Pt10CuAg in Cm was studied in DFT-PBEsol, where its atomic volume equals 14.9 Å3/atom.

Within PET-OMat-S (machine-learned potential), AgPt3Au4Al8 in P1 is found to have an atomic volume of 17.0 Å3/atom.

ordered Zr0.5Ti0.5O2 in P21 was studied in DFT-r2SCAN, where its atomic volume equals 10.4 Å3/atom.

Within DFT-HSE06, lithium aluminum diselenide in Pna21 is found to have an atomic volume of 23.3 Å3/atom.

Mg6Ir2Rh in P-3m1 was studied in DFT-PBEsol, where its atomic volume equals 16.2 Å3/atom.

Within vdW-DF-C09, Cs2TaVCl12 in P2/m (remark: doubtful: it relaxed to a cell whose proportions differ from the given one's by over 8%) is found to have an atomic volume of 27.5 Å3/atom.

Within N12, Mn4Fe3CoAl4 in I4mm is found to have an atomic volume of 11.3 Å3/atom.

BaCa2Mg2In2 in R-3m was studied in DFT-r2SCAN, where its atomic volume equals 33.2 Å3/atom.

SrCa2Zn2Si2 in R-3m was studied in DFT-r2SCAN, where its atomic volume equals 26.3 Å3/atom.

Within DFT-PBEsol, Mg2Ge2S3Te3 in Cm is found to have an atomic volume of 24.4 Å3/atom.

gallium germanium telluride in C2/m was studied in rev-vdW-DF2, where its atomic volume equals 28.2 Å3/atom.

Within DFT (LDA), PtPdSe4 in C2/m is found to have an atomic volume of 19.5 Å3/atom.

Within PET-MAD-S 1.6 (machine-learned potential), V2MoSi in Ama2 is found to have an atomic volume of 13.4 Å3/atom.

RhPoBr in C2/m was studied in PET-MAD-S 1.6+D3(BJ) (machine-learned potential), where its atomic volume equals 25.1 Å3/atom.

Within DFT-PBEsol, Ag2HgSiOTe3 in Cm is found to have an atomic volume of 27.4 Å3/atom.

Ag2Al2SeS3 in C2 was studied in DFT-HSE06, where its atomic volume equals 22.1 Å3/atom.

CdSn5TeS5 in Cm was studied in SevenNet-l3i5 (machine-learned potential), where its atomic volume equals 26.3 Å3/atom.

TiSnS2Se2 in Imm2 was studied in PET-OMat-S (machine-learned potential), where its atomic volume equals 24.1 Å3/atom.

MgAgSn in I4/mmm was studied in DFT-PBEsol, where its atomic volume equals 21.2 Å3/atom.

Within PET-OMat-S (machine-learned potential), ScBi2SeS3Cl in Cm (remark: doubtful: it relaxed to a cell whose proportions differ from the given one's by over 8%) is found to have an atomic volume of 25.9 Å3/atom.

Ba2Pt2Al in R-3m was studied in SevenNet-0 (machine-learned potential), where its atomic volume equals 35.5 Å3/atom.

Na2Li2MgZnTe4 in Cm was studied in PET-MAD-S 1.6+D3(BJ) (machine-learned potential), where its atomic volume equals 26.1 Å3/atom.

Sc4GaC2Bi in P-6m2 was studied in r²SCAN+D3(BJ), where its atomic volume equals 17.7 Å3/atom.

Ga3Al2PAs4 in Cm was studied in PET-MAD-S 1.6 (machine-learned potential), where its atomic volume equals 22.3 Å3/atom.

Al2B2N3As in Cm was studied in DFT-r2SCAN, where its atomic volume equals 12.4 Å3/atom.

Cs2SO3 in P-3m1 was studied in DFT-PBEsol, where its atomic volume equals 23.0 Å3/atom.

TiSiGe in Fdd2 was studied in PET-MAD-S 1.6 (machine-learned potential), where its atomic volume equals 14.8 Å3/atom.

V5Al in Cmmm was studied in DFT-HSE06, where its atomic volume equals 13.4 Å3/atom.

ZrMnPt2 in I-4m2 was studied in DFT-PBEsol, where its atomic volume equals 15.8 Å3/atom.

In2Al3GaAs4Sb2 in P1 was studied in DFT-r2SCAN, where its atomic volume equals 26.6 Å3/atom.

Within PET-OMat-S (machine-learned potential), TiNbWAl in P4mm is found to have an atomic volume of 16.7 Å3/atom.

Within DFT-HSE06, BaFeO6I in P312 (remark: not the ground state) is found to have an atomic volume of 15.1 Å3/atom.